1. Zr4FeCoP2 [Pm, monoclinic]: r2SCAN meta-GGA modulus of rigidity 85.0 GPa, elastic modulus 214 GPa, Poisson's ratio 0.26, density 6.66 g/cm^3, hydrostatic bulk modulus 150 GPa, A_U 0.24
2. SrPt2InSn [P2_1/m, monoclinic]: r2SCAN meta-GGA cell volume per atom 23.3 Å³/atom